{"compound": "Cu₃FeMg₂", "space_group": "R-3m", "method": "EAM (force field)", "remark": "not the ground state", "C44 [GPa]": 36.94, "VRH Poisson's ratio": 0.336, "polycrystalline longitudinal elastic wave velocity vl [km s⁻¹]": 5.548, "vt (polycrystal) [km s⁻¹]": 2.761, "Debye temperature derived from elastic moduli [K]": 371.9}